First-principles data

| Crystal | Space group | Theory | Theoretical bandgap [eV] |
|---|---|---|---|
| CoO6TiY2 | R-3, no. 148 | DFT (PBEsol) | 0.00 |